DFT results

* MnGa$_2$SbO$_8$ (space group #65), neutral missing gallium atom, 24-atom cell, from the pure elements: DFT (PBEsol) defect formation enthalpy ΔH$_f$ 8.69 eV
* La$_6$RhZn$_2$ (space group #189), neutral zinc interstitial, 27-atom cell, from the pure elements: TM (remark: doubtful: it includes the strain energy of another functional's geometry) defect formation enthalpy ΔH$_f$ -0.56 eV
* Y$_8$Pt$_3$PSe$_4$ (space group #166), neutral missing yttrium atom (next to 3 Pt and 3 Se), 32-atom cell, from the pure elements: DFT (PBEsol) defect formation enthalpy ΔH$_f$ 2.73 eV
* Ga$_8$N$_7$P (space group #8), neutral missing gallium atom (site 4 of 6), 32-atom cell, from the pure elements: r²SCAN+D3(BJ)-ATM defect formation enthalpy ΔH$_f$ 3.60 eV
* EuMg$_2$Sb$_2$ (space group #164), neutral interstitial krypton, 30-atom cell, from the pure elements: r2SCAN meta-GGA defect formation enthalpy ΔH$_f$ 3.35 eV
* ZnGa6SnN8 (space group Pm), neutral Zn-on-Ga antisite (site 5 of 6), 32-atom cell, from the pure elements: r2SCAN meta-GGA defect formation enthalpy ΔH$_f$ 2.16 eV
* PdAu3Cu2In3 (space group P-62m), neutral Au-on-In antisite, 27-atom cell, from the pure elements: N12 (remark: doubtful: it includes the strain energy of another functional's geometry) defect formation enthalpy ΔH$_f$ 0.16 eV
* Ta$_4$CN (space group #12), neutral missing tantalum atom (next to 2 C and 1 N), 36-atom cell, from the pure elements: HSE06 hybrid DFT (remark: doubtful: it includes the strain energy of another functional's geometry) defect formation enthalpy ΔH$_f$ 3.94 eV
* Hf$_2$NiCu$_3$Ga$_2$ (space group #156), neutral copper-on-gallium antisite defect (next to 6 Cu), 32-atom cell, from the pure elements: r²SCAN+rVV10 defect formation enthalpy ΔH$_f$ 1.00 eV
* ScInN2 (space group P-4m2), neutral In-on-Sc antisite, 32-atom cell, from the pure elements: OFR2 (remark: doubtful: it includes the strain energy of another functional's geometry) defect formation enthalpy ΔH$_f$ 3.36 eV
* In$_2$GaAl$_3$P$_6$ (space group #5), neutral aluminum-on-indium antisite defect (site 1 of 2), 36-atom cell, from the pure elements: DFT-LDA (remark: doubtful: it includes the strain energy of another functional's geometry) defect formation enthalpy ΔH$_f$ -0.73 eV
* Na2AcYS4 (space group P2/m), neutral Ac vacancy, 32-atom cell, from the pure elements: AM05 (remark: doubtful: it includes the strain energy of another functional's geometry) defect formation enthalpy ΔH$_f$ 9.52 eV